DFT results

a-InGaZnO4 obtained at a quenching rate of 270 K ps⁻¹, Zn atom (bonded to 4 O at 1.91 to 2.07 Å), defect-free, quenched sample 2 by LAK on r2SCAN geometries (remark: such values missed their lab check; a learned potential made the glass; the sign means little, as η is near 1) -> quadrupole coupling C_Q of ⁶⁷Zn 23.6 MHz